DFT results

| formula | space group | case | method | result |
|---|---|---|---|---|
| 1T-niobium(IV) sulfide | - | sulfur-site carbon, x_C = 5.56% | DFT-r2SCAN | density of states within about 0.4 eV of the Fermi level 0.473 states/eV per atom |
| Sc4Cu2ZnAl | R-3m | neutral Zn-on-Cu antisite, 32-atom cell | HSE12 | density of states within about 0.4 eV of the Fermi level 0.452 states/eV per atom |
| B12BaY | P4/mmm | neutral boron monovacancy (site 1 of 3), 28-atom simulation cell | optPBE-vdW | density of states within about 0.4 eV of the Fermi level 0.182 states/eV per atom |
| RuSb3Zr5 | P63/mcm | neutral ruthenium monovacancy, 36-atom simulation cell | DFT-r2SCAN | density of states within about 0.4 eV of the Fermi level 0.668 states/eV per atom |
| In6Ti5 | Immm | neutral titanium monovacancy (site 3 of 3), 33-atom simulation cell | DFT-r2SCAN | density of states within about 0.4 eV of the Fermi level 0.797 states/eV per atom |
| Ag4Ba2GaZn3 | C222 | silver-site lithium (site 1 of 3), substitution level 1/12 | DFT-r2SCAN | density of states within about 0.4 eV of the Fermi level 0.503 states/eV per atom |
| GeNiW | Pnma | - | DFT (LDA) | density of states within about 0.4 eV of the Fermi level 0.490 states/eV per atom |
| L12 NbRu3 | - | niobium-site lead, substitution level 1/8 | HISS | density of states within about 0.4 eV of the Fermi level 0.797 states/eV per atom |
| Sb2TaTi5 | P-4m2 | neutral tantalum-on-antimony antisite, 32-atom simulation cell | r2SCAN+SOC | density of states within about 0.4 eV of the Fermi level 1.199 states/eV per atom |
| AgCu2GaS4 | Pmn21 | gallium-site cadmium, substitution level 1/4 | DFT-r2SCAN | density of states within about 0.4 eV of the Fermi level 0.666 states/eV per atom |
| Al4NiPt3 | P4/mmm | - | DFT-HSE06 | density of states within about 0.4 eV of the Fermi level 0.302 states/eV per atom |
| Ti9ZnIn2 | P4/mmm | neutral O interstitial, 24-atom cell | DFT (LDA) | density of states within about 0.4 eV of the Fermi level 1.179 states/eV per atom |
| Nb2MnIr3 | P2/m | - | HISS | density of states within about 0.4 eV of the Fermi level 0.379 states/eV per atom; spin polarisation near the Fermi level -37.42 %; largest spin moment on one atom 4.101 μB |
| SrCu4Sn2 | I4/mcm | - | SOGGA | density of states within about 0.4 eV of the Fermi level 0.296 states/eV per atom |
| Al6CuRu7 | P4/mmm | aluminum-site germanium (site 2 of 3), x_Ge = 16.7% | vdW-DF-cx | density of states within about 0.4 eV of the Fermi level 0.833 states/eV per atom |
| Ca3Ga5 | P21/m | - | r2SCAN-L | density of states within about 0.4 eV of the Fermi level 0.296 states/eV per atom |